Simulation summary

Ir-Rh-Zn-Ga compound IrRhZnGa (No. 216), (110) surface plane, 8.5 Å thick layer / r2SCAN meta-GGA (remark: doubtful) / mean density of states in a window of roughly ±0.2 eV centred on E_F 0.505 states/eV per atom
Mg-Sn compound MgSn5 (No. 189), (10-10) surface plane, 4.9 Å thick layer / rev-vdW-DF2 / workfunction 4.20 eV
Zr7C2N5 (No. 2), neutral zirconium vacancy (next to 6 N), 28-atom host supercell / DFT (PBEsol) / mean density of states in a window of roughly ±0.4 eV centred on E_F 0.225 states/eV per atom
HfSn2S2Se4, nanosheet / r²SCAN+D3(BJ) / ionization potential 6.21 eV
Ba-Mg compound Ba5Mg (No. 123) / DFT (PBEsol) / lowest zone-center optical phonon frequency (negative if imaginary) 29.71 1/cm
CsH4MnO2F4 (No. 15), neutral fluorine vacancy (site 2 of 2), 24-atom host supercell / DFT (PBEsol) / average nearest-neighbor outward relaxation at the defect site 0.037 Å / largest atomic shift in the host crystal 1.107 Å
scheelite-type barium molybdate(VI) (No. 88), silicon substituting for oxygen, site fraction 1/16 / r2SCAN meta-GGA / calculated largest energy gap near the Fermi level 2.108 eV / calculated energy of the lowest unoccupied state relative to the highest occupied state 0.965 eV; vs lab value: undoped BaMoO4 (scheelite, I41/a): optical gap 4.5 eV (powder, ball-milled 5 h at 500 rpm, crystallite size 24 nm, UV-Vis absorption)
Cu4O3 (I41/amd), Ge substituting for Cu (4-fold site), 1 in 16 / r2SCAN meta-GGA / lattice constant a 5.832 Å / c 9.853 Å / mean dopant–neighbour distance over the 4 closest atoms 1.921 Å / atomic volume change ΔΩ/Ω_0 1.056 %
Hf3Rh2CuGaAl2 (No. 38), (010) surface plane, 18.5 Å thick layer / r2SCAN meta-GGA / γ_surf 2.32 J m⁻²
ordered Hf0.5Zr0.5Re2 (No. 186) / PET-MAD-S 1.6 (machine-learned potential) / isotropic aggregate V_S 1.580 km/s / Θ_D (elastic) 205.7 K
mercury tin selenide (HgSnSe) (No. 67), neutral tin vacancy, 24-atom host supercell / TM / mean density of states in a window of roughly ±0.4 eV centred on E_F 0.286 states/eV per atom
copper zinc oxide (Cu2ZnO4) (No. 160), aluminum substituting for zinc (6-fold site), site fraction 1/4 / DFT (PBEsol) / mean density of states in a window of roughly ±0.4 eV centred on E_F 0.780 states/eV per atom
Mg-Zn-Ga compound Mg6ZnGa (No. 69), gold substituting for magnesium (next to 2 Ga, 8 Mg and 2 Zn), site fraction 1/24 / optB88-vdW / mean density of states in a window of roughly ±0.4 eV centred on E_F 0.385 states/eV per atom
ZnSe (Pmmn), (010) surface, 12.3 Å film / DFT (PBEsol) / calculated minimum direct band gap 1.631 eV; vs lab value: bulk ZnSe (F-43m): band gap 2.58 eV (298 K, direct)
ZrPt2Se5Te (No. 8), nanosheet, N = 3 layers / r²SCAN+D3(BJ) / m_h* (harmonic average over directions) 3.660 mₑ
LiP (lithium monophosphide) (No. 14), (010) surface plane, 7.4 Å thick layer / r2SCAN meta-GGA / γ_surf 0.78 J m⁻²